Simulation summary

Q: What does HISS give for interstitial oxygen in amorphous gallium zinc oxide (Ga:Zn = 1:2) (site whose q = 0 relaxed structure is a peroxide, cation distances 1.95 Å (Ga), 2.07 Å (Zn) and 2.25 Å (Zn) for one O, 2.07 and 2.09 Å (both Zn) for the other, n-type limit with E$_F$ at the CBM, ½O$_2$ reservoir) (remark: a learned potential made the glass; not checked against measurements, and a related check on crystals missed; one site in one model)?
A: The energy required to form the defect in charge state 0 is 0.86 eV and the energy required to form the defect in charge state -2 is -3.15 eV.

Task: estimate the LAK ΔSCF on r²SCAN geometries result for a Zn atom (neighbours O at 1.98, 1.99 and 2.00 Å; H at 1.60 Å; nearest metal Zn at 2.75 Å; 1.6 Å from the defect) at an O vacancy holding one H (charge -1; as H on metal; the missing O was bonded to 1 Ga and 3 Zn; nearest metals Zn at 1.8 Å, Zn at 1.9 Å, Zn at 2.0 Å, Ga at 3.0 Å and In at 3.3 Å) in amorphous InGaZnO4 (remark: not checked against measurements; a learned potential made the glass; it may ionize in a larger cell; metals trap two of the electrons, and in HSE06 such forms are almost never as stable as charge +1; without the cell's charged background, about 0.2 eV higher per unit of positive charge).
Answer: Zn 2p core-level binding energy shift relative to the Zn average in the defect-free film 0.15 eV